Computed values

Calculations on Y6ScInN8 (P2/m, No. 10) with r2SCAN yield a lattice constant a of 5.928 Å, a lattice constant b of 3.416 Å, a lattice constant c of 11.24 Å, a density of 5.964 g/cm³, a mean distance to the nearest neighbour of 2.391 Å and a β of the conventional cell of 99.86 °. With r2SCAN, we obtain for Nb6ON5 (I4/mmm, No. 139) a lattice constant a of 6.061 Å, a lattice constant c of 8.296 Å, a density of 7.012 g/cm³ and a mean distance to the nearest neighbour of 2.097 Å. With HSE06, we obtain for Be2Si2PAs3 (C2, No. 5) a volume of 18.2 Å³ per atom. Calculations on CuSiS2Se (C2/m, No. 12) with EV93 yield a density of states within about 0.2 eV of the Fermi level of 0.630 states/eV per atom. With HSE06, we obtain for BaCu2O2 (I4_1/amd, No. 141) ((110) in-plane biaxial strain of +1.5%) a strain normal to the (110) plane of -1.992 %. Calculations on CuZnGa2 (Cmcm) with r²SCAN+SOC yield a density of states within about 0.2 eV of the Fermi level of 0.236 states/eV per atom. With vdW-DF-cx, we obtain for KOsOBr4 (C2/m, No. 12) an energy of formation of -1.15 eV per atom. Calculations on ZrTiSe4 (P2/m, No. 10) (uniaxial strain ε = -2% along [010]) with LDA yield a calculated band gap of 0.00 eV. Calculations on Ca2Fe2N3 (C2/m, No. 12) (uniaxial strain ε = -0.8% along [010]) with r2SCAN yield a longest distance from N to its first shell of neighbours of 1.935 Å and a mean transverse strain of 0.229 %. With HSE06, we obtain for AuIn2 (Fm-3m) (+5.4% shear strain between [001] and [110]) a calculated band gap of 0.00 eV. Experimentally, unstrained AuIn2 (Fm-3m) has a band gap of 0 eV (a metal, no gap). With optB88-vdW, we obtain for Cr2Ru (Fd-3m, No. 227) (pressure: 3 GPa) a calculated band gap of 0.00 eV. Calculations on Pb3Sc2O6 (I4/mmm) with SG4 yield a hole mass (harmonic mean over directions) of 0.845 m_e. With HSE06, we obtain for Sc2S3 (Fddd) (at 1.5 GPa) a lattice constant a of 7.352 Å, a lattice constant b of 10.33 Å, a lattice constant c of 21.94 Å, a density of 2.967 g/cm³, a mean distance to the nearest neighbour of 2.547 Å and a shortest distance from Sc to its first shell of neighbours of 2.544 Å. Experimentally, Sc2S3 (orthorhombic, Fddd) at ambient pressure has a density of 2.91 g/cm³ (298 K). With BEEF-vdW, we obtain for Hf3Zr2Co2 (C2/m, No. 12) a density of states within about 0.2 eV of the Fermi level of 1.122 states/eV per atom. With r²SCAN+D3(BJ), we obtain for ZrPt2SSe5 (Cm, No. 8) a mean electron mass of 0.42 electron masses. Calculations on Y5P4Sb (R-3m, No. 166) (-4.5% (10-10) biaxial strain, out-of-plane dimension fixed) with v2-sregTM yield a density of states within about 0.2 eV of the Fermi level of 0.157 states/eV per atom. With rVV10, we obtain for C2H8FN4O4P (Cc, No. 9) (pressure: 4.5 GPa) (remark: doubtful: the cell isn't fully relaxed) a lowest optical phonon at the zone centre (negative if imaginary) of 37.85 cm⁻¹. Calculations on Sr2PtIn3Ga4 (P-4m2, No. 115) with WC (remark: doubtful) yield a density of states within about 0.2 eV of the Fermi level of 0.339 states/eV per atom. With r2SCAN, we obtain for LaFeSi (P4/nmm, No. 129) a volume of 20.1 Å³ per atom. Calculations on CsO3Cl (R3m, No. 160) with AM05 yield a hole mass (harmonic mean over directions) of 2.801 m_e. Calculations on Cu2CdTiTe4 (I-42m, No. 121) with N12 yield a calculated smallest direct gap of 0.487 eV. Calculations on TiGeO4 (P-4m2, No. 115) with PBEsol yield a volume of 9.7 Å³ per atom. Calculations on Ga3Al2P4As (R3m, No. 160) with GFN1-xTB (tight binding) yield a volume of 22.2 Å³ per atom. With HSE06, we obtain for Pb5SnS5Se (Pm) (+2% uniaxial strain along [100]) a calculated smallest direct gap of 0.807 eV.